crystal; system; theory; remark; result
breaking by OH⁻ in the presence of N(CH3)4⁺, in water, of the Si-Si bond of an edge SiH2-Si on a ten-atom silicon cage capped with H (a (100)-face cluster model of silicon); microsolvated by 3 additional H2O, c(preassociated etchant) = 1 mol/L, associative path; ωB97M-V/SMD//B3LYP-D4; "this method missed its lab check; no saddle was found, so a constrained structure stands in for it"; TS2 electronic energy referenced to the free reactants (Si-Si bond-breaking step) -46.1 kJ/mol
cleavage of the Y–O bond by aqueous F⁻ in the YCl2(H2O)-OY(OH)2(H2O) cluster model of Y2O3; 3 additional explicit water molecules, 1 M etchant, pathway in which the metal first binds the incoming group; ωB97M-V/SMD//B3LYP-D4; "this method missed its lab check; includes the metal's uptake of water; the metal may hold too few waters; forms with a further bridge, which can be much lower, were left out"; "electronic energy ΔEel of the second TS (H transfer with rupture of the Y–O bond) referenced to the infinitely separated reactants -136.2 kJ/mol; ΔEel(separated reactants → product complex) -161.0 kJ/mol"
Si–O bond cleavage in Si(OH)2F-OSiH3 (a cluster model of SiO2) by HF2⁻ in aqueous solution; 2 additional explicit H₂O, etchant at 1 mol L⁻¹, associative reaction path; ωB97M-V/SMD//B3LYP-D4; "this method missed its lab check; the vibrations don't confirm a saddle"; Eel(TS2, H transfer) − Eel(separated reactants) -43.7 kJ/mol
splitting of the germanium model compound GeH2(GeH3)-GeH3 at the Ge-Ge bond by the HF2⁻ anion in water; direct mechanism with no adduct intermediate, 4 additional explicit waters, etchant concentration 1 mol/L; ωB97M-V/SMD//B3LYP-D4; "this method missed its lab check; the vibrations don't confirm a saddle"; Eel(TS2, H transfer) − Eel(separated reactants) 97.5 kJ/mol
wet-etch step in which aqueous F⁻ with NH4⁺ cleaves the Si-Si bond of Si(SiH3)2F-SiH3 (cluster model of Si); microsolvated by 3 additional H2O, c(preassociated etchant) = 1 mol/L, associative path; ωB97M-V/SMD//B3LYP-D4; "this method missed its lab check; no saddle was found, so a constrained structure stands in for it"; TS2 electronic energy referenced to the free reactants (Si-Si bond-breaking step) 16.5 kJ/mol
aqueous oxidation of the Ge-Ge bond of Ge(OGeH3)3-GeH3 (a cluster model of germanium under its native oxide) by HO2⁻; 3 additional explicit water molecules, 1 M etchant, stepwise oxidation; ωB97M-V/SMD//B3LYP-D4; "this method missed its lab check; probably too high, as this functional overestimates saddles with a long O-O bond"; electronic energy of the second transition state relative to the separated reactants (Ge-O forms, Ge-Ge breaks and O-O breaks) 4.9 kJ/mol
aqueous oxidation of the Si-C bond of Si(OSiH3)(OH)2-CH3 (a cluster model of a low-k organosilicate) by peracetic acid; 3 additional explicit water molecules, 1 M etchant, stepwise oxidation; ωB97M-V/SMD//B3LYP-D4; "this method missed its lab check; probably too high, as this functional overestimates saddles with a long O-O bond"; electronic energy of the second transition state relative to the separated reactants (C-O forms, Si-C breaks, O-O breaks and 3 H transfers) 97.5 kJ/mol